DFT results

DFT-r2SCAN run on paraelectric hexagonal MnScO₃ (remark: doubtful: it includes the strain energy of another functional's geometry) finished: formation energy = -2.97 eV atom⁻¹
PET-OMAD-S (machine-learned potential) run on ZrWSi (Ima2) finished: formation energy = -0.48 eV atom⁻¹
DFT-PBE run on Pd₄Ir₄GeSi₇ (Pm) finished: formation energy = -0.62 eV atom⁻¹
DFT-PBEsol run on Y₂SiGeO₇ (Cm) finished: formation energy = -3.02 eV atom⁻¹